Calculated properties

GaAl2P2As (space group Cm); PBEsol; theoretical E_gap: 1.27 eV
Sn3C2Ge (space group Imm2); MACE-MPA-0 (machine-learned potential); VRH shear modulus G: 34.88 GPa; Young's modulus (Voigt–Reuss–Hill average): 92.90 GPa
Ga5AlN6 (space group Cm); PBE+D3(BJ); reciprocal of the direction-averaged inverse hole effective mass: 0.441 m_0
MgZnTe2 (space group Cm), Cm atomic arrangement with 54% mixed pairs; HSE03 (remark: doubtful: it includes the strain energy of another functional's geometry); configurational energy relative to the ordered Cm structure containing 58% unlike pairs: 3.245 meV per atom
Sc3AlN4 (space group R-3m), uniaxial strain ε = +1% along [11-20]; PBEsol; c lattice constant: 30.16 Å; ρ_calc: 4.292 g/cc; ⟨d_NN⟩: 2.167 Å; shortest Sc nearest-neighbour distance: 2.207 Å; longest center-to-vertex distance in the Sc coordination polyhedron: 2.224 Å; ⟨ε_⊥⟩: -0.204 %
NbMo (space group R-3m); PBE+D2; formation energy: 0.28 eV/atom
In4TeSeS2 (space group P3m1); MACE-MPA-0+D3(BJ) (machine-learned potential); formation energy: -0.47 eV/atom
ScGaAlN3 (space group P3m1); PBE; cell parameter a: 3.051 Å; c lattice constant: 7.392 Å; ρ_calc: 5.120 g/cc; ⟨d_NN⟩: 2.125 Å; shortest Sc nearest-neighbour distance: 2.203 Å; longest center-to-vertex distance in the Sc coordination polyhedron: 2.207 Å
L12 PdCu3, +2% equibiaxial strain in (111); r2SCAN; minimum optical phonon frequency ω_min at the Γ point (imaginary modes negative): 129.6 cm-1
MnP-type PdGe (space group Pnma), -2.25% uniaxial strain along [001]; PBE; longest center-to-vertex distance in the Ge coordination polyhedron: 3.009 Å; ⟨ε_⊥⟩: 0.939 %
cubic perovskite lead hafnate; r2SCAN; effective mass of electrons: 0.29 m_0
WMo2ReS8, freestanding sheet; PBE; average DOS within approximately ±0.2 eV of the Fermi level: 0.376 states/eV per atom
Bi4O4Cl3Br (space group Amm2), -3% biaxial strain in the (001) plane; PBE+D3(BJ); effective mass of electrons: 0.38 m_0
Ba2EuSi6 (space group P-3m1); PBEsol; theoretical E_gap: 0.00 eV
NaTiV2O6 (space group Cm); rev-vdW-DF2; largest single-site spin moment (m_max): 1.429 Bohr magnetons
Co2CCl2 (space group P-3m1); rVV10; mean atomic volume: 13.9 Å3/atom
Mo6Ni11C5 (space group C2/m); PBE; formation energy: 0.01 eV/atom
cobalt antimony sulfide (space group P213), -0.8% equibiaxial strain in (001); MACE-MPA-0+D3(BJ) (machine-learned potential); strain energy per atom: 2.056 meV per atom; mean in-plane stress (negative in compression): -2.589 GPa
HfCo2Si2 (space group I4/mmm); PBEsol; ρ_calc: 9.035 g/cc; ⟨d_NN⟩: 2.342 Å; cell parameter a: 3.689 Å; c lattice constant: 9.522 Å; Hf-site bond length averaged over the 16 nearest neighbours: 2.932 Å
Hf3Co4Ni2Si6 (space group F222); PBEsol; mean atomic volume: 13.0 Å3/atom
ZrMoO5 (space group Pm); PBE; formation energy: -2.50 eV/atom
CoNi3B2 (space group Fmm2); PBEsol; magnetic moment per atom: 0.14 μB per atom
TaSiC2 (space group P63mc), uniaxial strain ε = +3% along [1-100]; PBE; cell parameter a: 3.280 Å; c lattice constant: 11.06 Å; ρ_calc: 7.651 g/cc; ⟨d_NN⟩: 1.973 Å; shortest Si nearest-neighbour distance: 1.944 Å; longest center-to-vertex distance in the Si coordination polyhedron: 1.983 Å
CdHgZn2S4 (space group P3m1), pressurized to 8 GPa; PBE+D3(BJ); effective mass of electrons: 0.13 m_0